Calculated properties

Calculations on those unreacted O-H bonds that were held in place (5 per cell) around the step O-Mo(NMe2)3* → O-MoH(NMe2)2* + MeN=CH2 (earlier: Mo(NMe2)4 binds at O-H and loses NMe2 as HNMe2) on α-cristobalite SiO₂(101) with a single-silanol density of 4.9 nm⁻² (1.6 nm² cell) with finite-field PBEsol (remark: not checked against measurements; each bond is taken as a local mode) yield a summed IR stretch intensity (before the step, E ⊥ surface) of 16 km/mol.
With HISS, we obtain for a V_{Be} center in wurtzite beryllium oxide (net spin 2 μB at charge 0 and 1 μB at charge -1) (remark: such values missed their lab check) a vertical emission energy for radiative capture of an electron by the defect in charge state 0 of 7.09 eV, an optical ionization energy (vertical) for electron detrapping from charge -1 of 9.85 eV, a photon energy of vertical emission on hole capture at charge -1, if radiative of 0.99 eV and a vertical photoionisation energy for hole release from charge state 0 of 3.76 eV.
With transition-state theory on r2SCAN+rVV10, we obtain for the reaction O-H* + InMe3 → O-InMe2* + CH4 (first ligand exchange) on OH- and H-covered GaAs(110), each outermost Ga bearing one OH and each outermost As one H (1.35 nm² cell) (remark: this method missed its lab check on barriers) a log10 r (r in s⁻¹ per free site), from the gas phase at 1 Torr and 100 °C of 4.4, a log10 r (r in s⁻¹ per free site), from the gas phase at 1 Torr and 200 °C of 3.2, a log10 r (r in s⁻¹ per free site), from the gas phase at 1 Torr and 300 °C of 2.4, a log10 r (r in s⁻¹ per free site), from the gas phase at 1 Torr and 400 °C of 1.8, a base-10 logarithm of the rate constant (s⁻¹) at 100 °C, with the adsorbed state as the initial state of 4.7 and a base-10 logarithm of the rate constant (s⁻¹) at 200 °C, with the adsorbed state as the initial state of 6.4.
With HSE06 hybrid DFT, we obtain for a Mo_{Si} center in 4H-silicon carbide (4H polytype, charge +1, spin 1/2, on the quasi-cubic site of Si, about Cs symmetry, nucleus: Si with 4 C at 1.88 to 1.90 Å, 3.18 Å from the atom with the most spin, mean of 6 alike) (remark: the isotropic part lacks core polarization) a ²⁹Si Fermi contact term of -36.7 MHz and a ²⁹Si dipolar hyperfine coupling T (A∥ = a_iso + 2T) of -2.71 MHz.
Calculations on the (V_{N} + Be_{Al}) complex in wurtzite aluminum nitride (P6₃mc) (charge -1, spin 1/2, about Cs symmetry, nucleus: Al with 3 N at 1.90 to 1.91 Å, with the most spin) with r2SCAN on HSE06 geometries yield a ²⁷Al CQ of -0.76 MHz and a N↑ − N↓ in the atom's Voronoi cell of 0.272 electrons.
Calculations on the etch step *Co + *F → CoF(g) (the Co is an adatom, and takes F from the terrace) on Co(0001) with a terrace F coverage of 1.2 nm⁻² (0.84 nm² cell) with rev-vdW-DF2//r2SCAN+rVV10 (remark: not checked against measurements; the open-shell product is less sure) yield a reaction energy to the separated products of 3.55 eV and a ΔE_des of the gaseous product of 3.55 eV.
Calculations on Sr/Ge co-substituted GaN in the layered hexagonal phase, kept flat, with cation-site fractions of 4.17% and 4.17%, respectively (stress-free, one quasi-random Ga44Sr2Ge2N48 cell) with r2SCAN+rVV10 (remark: not checked against measurements) yield an energy referenced to the wurtzite polymorph of 479.8 meV per formula unit.
Calculations on the (Sr_{Hf} + Sc_{Hf}) complex in hafnium oxide (Pca2₁) (in its lowest form at each charge) with DD-r2SCAN (remark: not checked against measurements) yield a ΔV_rel (q = -1, EF = EV) of 13.7 Å3, a V_rel (q = -1, EF = CBM) of 11.9 Å3, a dE_f/dε_∥ ((001) biaxial strain, tension positive, charge state -1, EF = E_VBM) of -197 meV/% and a formation energy strain slope, uniaxial tension ∥ [100], q = -1, EF − E_VBM = 0 of -72 meV/%.
Calculations on F on O's site next to interstitial H in MgO (Fm-3m) (charge 0, C3v symmetry, atom: the defect's H, with 3 Mg and 1 F as neighbours) with r2SCAN meta-GGA yield a highest single-atom vibrational wavenumber with all other atoms frozen of 1607 cm⁻¹, a single-atom vibrational frequency along the axis of intermediate stiffness with all other atoms frozen of 1604 cm⁻¹ and an Einstein wavenumber along the softest principal axis (all other atoms fixed) of 1354 cm⁻¹.
Calculations on the reaction ZrCl* + F* + HCl(g) → ZrCl2* + HF(g) at a top Zr atom (originally bonded to 6 F; already out on the surface, 6.4 Å from its lattice site) on fluorinated m-ZrO₂(1̄11), F areal density 18.0 × 10¹⁴ cm⁻² (in a rebuilt form of the surface, 1.33 nm² cell) with ωB97M-V//r2SCAN+rVV10 (remark: not checked against measurements; the surface has many rebuilt forms, and lower ones may exist; the surface is metastable, as it has a lower form) yield a ΔE of ligand uptake of 0.26 eV.
With PBEsol on HSE06 geometries, we obtain for F on O's site next to Zr on La's site in hexagonal La2O3 (P-3m1) (charge +1, spin 1/2, on the O site with 6 La at a mean 2.73 Å, about C1 symmetry, nucleus: F with 5 La at 2.62 to 2.92 Å and 2 O at 2.95 to 3.00 Å, part of the defect, 3.32 Å from the atom with the most spin) a N↑ − N↓ in the atom's Voronoi cell of 0.004 electrons.
With r2SCAN meta-GGA, we obtain for bcc W symmetric tilt Σ9 (114)/[11̄0] GB with Ta solute (substituting for W 3.6 Å from the boundary plane, one solute atom per 0.85 nm²) (remark: this method missed its lab check) a solute segregation energy, referenced to a substitutional site in bulk W (negative values favour segregation) of 0.13 eV.
Calculations on a free-standing 1.18 nm diameter [2-1-10] nanowire of NbSi2 (P6222) (36 atoms per repeat, as Nb12Si24, 300 K, current along the wire) with PBEsol on rescaled r2SCAN geometries (remark: not checked against measurements; partly reconstructed from the ideal cut; functionals differ widely on its moments; its moments gain little, and may vanish with more k-points) yield a ballistic conductance Gb of 2.07 G₀, a G_ballistic/A of 0.147 ×10¹⁵ S/m², a ballistic conductance per area normalized to the bulk value of 0.409, a ratio of electrical conductivity to that of the bulk for a common constant relaxation time of 0.166 and a majority-spin fraction of the ballistic conductance of 55 %.
With RPBE ΔSCF on r2SCAN+rVV10 geometries, we obtain for a surface Ir atom (bonded to 9 Ir, and to O of the adsorbate; 0.1 Å above the adsorbate-free surface's top heavy atom; one of 2 alike) beside the adsorbed product of the step OMe* → H2C=O* + H* (earlier: OMe is adsorbed alone) on bare Ir(111) surface (coverage 0.98 per nm²) (remark: the product may have lower forms) a BE(Ir 4f7/2) relative to the Fermi edge with single-line experimental calibration of 60.59 eV and a ΔBE(Ir 4f7/2) vs. the substrate peak of -0.22 eV.
With r2SCAN meta-GGA, we obtain for an O atom (bonded to 2 In and 1 Ga; 2.61 Å from the defect) at interstitial H (charge -1; as H on metal; nearest metals Ga at 1.5 Å, In at 2.0 Å, In at 2.8 Å, Ga at 3.1 Å and In at 3.5 Å) in amorphous indium-gallium oxide (1:1 In:Ga) (remark: not checked against measurements; a learned potential made the glass; usually not the lowest form at this charge; without the cell's charged background, about 0.2 eV higher per unit of positive charge; with the core hole its sign may differ) an initial-state contribution to the O 1s binding energy shift from the average over O atoms in the defect-free film of -0.07 eV and a defect-induced initial-state shift in the O 1s binding energy of the same atom of 0.03 eV.
Calculations on the (Te_{P} + Cd_{Ga}) complex in zincblende gallium phosphide (in its lowest form at each charge) with HSE06 hybrid DFT (remark: not checked against measurements) yield a change in defect formation energy at -1.5% volumetric strain under hydrostatic deformation, charge state 0 of 194 meV, a change in defect formation energy at +1.5% volumetric strain under hydrostatic deformation, charge state 0 of -189 meV, a ΔEf at -2% biaxial strain in the (001) plane, lowest-energy defect orientation, q = 0 of 289 meV, a ΔEf at +2% biaxial strain in the (001) plane, lowest-energy defect orientation, q = 0 of -295 meV, a ΔE_form (-1% strain, uniaxial stress ∥ [110], q = 0, most stable orientation) of 62 meV and a ΔE_form (+1% strain, uniaxial stress ∥ [110], q = 0, most stable orientation) of -80 meV.